Computed values

wurtsalt ZnZrN₂ in P3m1 by r²SCAN → crystal density 6.24 g/cc, decomposition energy (negative if stable) -57 meV atom⁻¹, energy of cohesion 5.31 eV per atom
CsHf₁₂B₁₆Bi₇ in P3m1 by r²SCAN → crystal density 10.19 g/cc, decomposition energy (negative if stable) 42 meV atom⁻¹, energy of cohesion 6.09 eV per atom, DOS at the Fermi level 0.18 per eV per atom
Co₁₈Ni₁₄IrCu₁₁ in R-3m by r²SCAN → crystal density 9.60 g/cc, decomposition energy (negative if stable) 28 meV atom⁻¹, energy of cohesion 4.54 eV per atom, DOS at the Fermi level 0.67 per eV per atom
Mg7Cu8CdP8 in P-4m2 by r²SCAN → crystal density 4.38 g/cc, decomposition energy (negative if stable) 130 meV atom⁻¹, energy of cohesion 3.30 eV per atom
Ca2AgSi2 in C2/m by r²SCAN → crystal density 3.68 g/cc, decomposition energy (negative if stable) 12 meV atom⁻¹, energy of cohesion 3.78 eV per atom, DOS at the Fermi level 0.31 per eV per atom
Lu₅Bi₃S₁₂ in Pm by r²SCAN+rVV10 → crystal density 6.80 g/cc, decomposition energy (negative if stable) 13 meV atom⁻¹, energy of cohesion 4.99 eV per atom
Pt₂Cu in Pnma by r²SCAN+rVV10 → crystal density 17.92 g/cc, decomposition energy (negative if stable) 14 meV atom⁻¹, energy of cohesion 5.59 eV per atom, DOS at the Fermi level 0.76 per eV per atom
Ba₅Ru₂O₉I₂ in P6₃/mmc by r²SCAN → crystal density 5.28 g/cc, decomposition energy (negative if stable) -39 meV atom⁻¹, energy of cohesion 5.11 eV per atom